DFT results

Within r2SCAN+U, triclinic Sm2Co(SO4)2(TeO3)2 (P-1, No. 2) is found to have a field gradient Vzz (S) of 2.05 ×10²¹ V/m², a field gradient's asymmetry (S) of 0.59, a quadrupole coupling size (S) of 3.44 MHz and a highest NQR line (S) of 1.82 MHz.
chalcopyrite BeSiN2 was studied in r²SCAN, where its field gradient Vzz (Be) equals 0.018 ×10²¹ V/m², its field gradient's asymmetry (Be) equals 0.00, its quadrupole coupling size (Be) equals 0.023 MHz, its highest NQR line (Be) equals 0.012 MHz, its field gradient Vzz (Si) equals -0.47 ×10²¹ V/m² and its field gradient's asymmetry (Si) equals 0.00.
Within r²SCAN, Ca2Ag2Al3 (C2/m) is found to have a field gradient Vzz (Ca) of -1.39 ×10²¹ V/m², a field gradient's asymmetry (Ca) of 0.69, a quadrupole coupling size (Ca) of 1.37 MHz, a highest NQR line (Ca) of 0.279 MHz, a field gradient Vzz (Ag) of 5.81 ×10²¹ V/m² and a field gradient's asymmetry (Ag) of 0.71.
LaAuSn (P63mc) was studied in r²SCAN, where its field gradient Vzz (La) equals 0.79 ×10²¹ V/m², its field gradient's asymmetry (La) equals 0.00, its quadrupole coupling size (La) equals 3.94 MHz, its highest NQR line (La) equals 0.845 MHz, its field gradient Vzz (Sn) equals 2.81 ×10²¹ V/m² and its field gradient's asymmetry (Sn) equals 0.00.
Within r²SCAN, tetragonal Y2ZnSi2 (P4/mbm, No. 127) is found to have a field gradient Vzz (Y) of 4.30 ×10²¹ V/m², a field gradient's asymmetry (Y) of 0.94, a field gradient Vzz (Zn) of -1.72 ×10²¹ V/m², a field gradient's asymmetry (Zn) of 0.00, a quadrupole coupling size (Zn) of 5.08 MHz and a highest NQR line (Zn) of 1.52 MHz.
rhombohedral RaMg2(AsO4)2 (R-3, No. 148) was studied in r²SCAN, where its field gradient Vzz (Ra) equals 27.1 ×10²¹ V/m², its field gradient's asymmetry (Ra) equals 0.00, its field gradient Vzz (Mg) equals -0.133 ×10²¹ V/m², its field gradient's asymmetry (Mg) equals 0.00, its quadrupole coupling size (Mg) equals 0.638 MHz and its highest NQR line (Mg) equals 0.191 MHz.
monoclinic Ni5Rh2Pt2 (C2/m, No. 12) was studied in r²SCAN, where its field gradient Vzz (Rh) equals -1.51 ×10²¹ V/m² and its field gradient's asymmetry (Rh) equals 0.44.
NaZnVF6 (P-31c) was studied in r2SCAN+U, where its field gradient Vzz (F) equals -6.25 ×10²¹ V/m² and its field gradient's asymmetry (F) equals 0.58.
orthorhombic PdPtZn6 (Fmmm, No. 69) was studied in r²SCAN, where its field gradient Vzz (Pd) equals -5.56 ×10²¹ V/m², its field gradient's asymmetry (Pd) equals 0.24, its quadrupole coupling size (Pd) equals 88.7 MHz and its highest NQR line (Pd) equals 26.3 MHz.
rhombohedral ScMgPd4Ga2 (R-3m, No. 166) was studied in r²SCAN, where its field gradient Vzz (Sc) equals 0.28 ×10²¹ V/m², its field gradient's asymmetry (Sc) equals 0.00, its quadrupole coupling size (Sc) equals 1.51 MHz, its highest NQR line (Sc) equals 0.323 MHz, its field gradient Vzz (Mg) equals -0.14 ×10²¹ V/m² and its field gradient's asymmetry (Mg) equals 0.00.
Within r²SCAN, tetragonal CaPd2Zn2 (I4/mmm, No. 139) is found to have a field gradient Vzz (Ca) of 0.95 ×10²¹ V/m², a field gradient's asymmetry (Ca) of 0.00, a quadrupole coupling size (Ca) of 0.935 MHz and a highest NQR line (Ca) of 0.200 MHz.
rhombohedral SrCa2Cu9 (R-3m, No. 166) was studied in r²SCAN, where its field gradient Vzz (Sr) equals 6.96 ×10²¹ V/m², its field gradient's asymmetry (Sr) equals 0.00, its quadrupole coupling size (Sr) equals 51.3 MHz and its highest NQR line (Sr) equals 8.55 MHz.